Calculated properties

Within optB88-vdW, Fe4Co2NiPd in Pmma (remark: doubtful: it includes the strain energy of another functional's geometry) is found to have a ΔE_mix vs. Pmma Fe2CoNi and Pmma Fe2CoPd of 40.22 meV atom⁻¹.